Calculated properties

AlRhCu2 in P4/mmm
functional: DFT (PBE)
crystallographic density D_x: 8.241 g cm⁻³
mean distance to the closest neighbouring atom: 2.556 Å
lattice parameter a: 3.614 Å
unit-cell edge length c: 3.964 Å
⟨d_NN⟩ (Rh site, 12-fold coordination): 2.640 Å

Ga3AlN3P in P3m1
functional: DFT (PBE)
crystallographic density D_x: 4.751 g cm⁻³
mean distance to the closest neighbouring atom: 2.019 Å
lattice parameter a: 3.343 Å
unit-cell edge length c: 11.16 Å
⟨d_NN⟩ (P site, 4-fold coordination): 2.275 Å

Rb8SnGeS8 in F-43m, +1% [001] uniaxial strain
functional: DFT (PBEsol)
crystallographic density D_x: 3.216 g cm⁻³
mean distance to the closest neighbouring atom: 2.755 Å
distance from tin to the closest atom in its first coordination shell: 2.406 Å
maximum first-shell Sn–neighbour separation r_max: 2.406 Å
mean lateral strain ε_lat: -0.213 %

Mo6SnAs in Pm-3
functional: DFT (PBE)
crystallographic density D_x: 9.965 g cm⁻³
mean distance to the closest neighbouring atom: 2.552 Å
lattice parameter a: 5.042 Å
⟨d_NN⟩ (Sn site, 12-fold coordination): 2.832 Å